DFT results

With DFT (PBEsol), we obtain for ZrTi2CuCd2 (space group I4/mmm) (on the lattice of ZrTi2CuIn2) an electronic density of states near the Fermi level (within about 0.4 eV) of 1.143 states/eV per atom, a degree of spin polarisation around E_F of -3.17 % and a max. atomic spin moment m_s of 0.678 μ_B.
Calculations on Mn3Co (space group Pm-3m) with r2SCAN meta-GGA (remark: doubtful; without LO-TO splitting) yield a highest optical phonon frequency at Γ of 229 cm^-1.
Calculations on Cd2HgMgTe4 (space group Pmm2) with GW (G0W0 from PBEsol) yield a theoretical lowest direct band-gap energy E_dir of 1.255 eV.
With HSE06 hybrid DFT, we obtain for Be3SeTe4Zn2 (space group R3m) (uniaxial strain ∥ [11-20]: -2.25%, transverse dimensions constant) a theoretical lowest direct band-gap energy E_dir of 2.120 eV.